{"formula": "F_O in amorphous In-Ga-Zn-O (In:Ga:Zn = 4:1:1)", "case": "at an O site originally bonded to Ga at 1.85 Å, Ga at 1.87 Å, In at 2.13 Å, Fermi level at the conduction band minimum, against ½F2 and ½O2", "xc": "r2SCAN", "remark": "a learned potential made the glass; not checked against measurements; one site in one model; in a larger cell the conduction band may take its electrons; includes a lasting rearrangement of the glass", "formation energy in charge state -1 [eV]": 2.62}
{"formula": "fcc-Al(111)/rs-TaN(111)/fcc-Al(111) with an N-terminated, 7-atomic-layer TaN film", "case": "listed from the bottom up, matched at 16:13:16 surface cells, strained by up to 0.5%, each crystal's close-packed rows turned from the last one's by 14° then 14°, the two leads aligned", "xc": "PBEsol", "remark": "the same calculation in r2SCAN missed its lab check; an idealized interface", "Wad between the TaN and the upper Al [J/m2]": 1.69}
{"formula": "HfSiO4", "sg": "I41/amd", "case": "F on O's site, charge 0, spin 1/2, about Cs symmetry, nucleus: O with 1 Si at 1.65 Å and 2 Hf at 2.15 to 2.18 Å, 2.65 Å from the atom with the most spin", "xc": "HSE06", "remark": "this charge is never the stable one", "¹⁷O HFC principal value Aii (lowest in magnitude) [MHz]": -57.6, "principal component of A(¹⁷O) with the second-largest magnitude [MHz]": -57.6, "oxygen-17 hyperfine interaction tensor eigenvalue farthest from zero [MHz]": -89.5, "core correction A1c to the ¹⁷O Fermi-contact hyperfine coupling [MHz]": 7.44}
{"formula": "a-SiO2 slab with 4.1 surface OH per nm²", "case": "reaction [C5H13O2Si]* + Ru(tmm)(CO)3 → [C5H13O2Si]Ru(tmm)(CO)2* + CO (Ru(tmm)(CO)3 = tricarbonyl(trimethylenemethane)ruthenium) at a full inhibitor layer of trimethoxy(propyl)silane (bound by Si(nPr)(OMe)3 + H* → SiC5H13O2* + CH4O; 2.8 per nm²), 1.45 nm² cell, gas at 10 Pa", "xc": "transition-state theory on ωB97M-V//r²SCAN+rVV10", "remark": "not checked against measurements; an unconfirmed saddle; one patch of a glass that a learned potential made; the separated products may be too high; the slab has a lower form; with estimated vibrations", "lg(r_net / s⁻¹) per site, competing pathways excluded, T = 150 °C": -14.6, "lg(r_net / s⁻¹) per site, competing pathways excluded, T = 250 °C": -12.1, "lg(r_net / s⁻¹) per site, competing pathways excluded, T = 350 °C": -10.4}